Q: What does the study of a defect (r2SCAN, against HSE06's band edges) give for the point defect V_Cd in chalcopyrite CdSiAs2 (I-42d)?
A: The defect formation energy at mid-gap under the most favorable growth conditions is 1.14 eV.